{"compound": "BH3 adsorbed on Mo(321) already carrying 7.2 Br adatoms per square nanometre", "system": "periodic surface cell of 1.11 square nanometres", "method": "rev-vdW-DF2", "d(B_ads–Mo_surf), shortest [angstrom]": 2.34, "d(H_ads–Mo_surf), shortest [angstrom]": 1.90, "d_max(B-H) within the adsorbate [angstrom]": 1.41}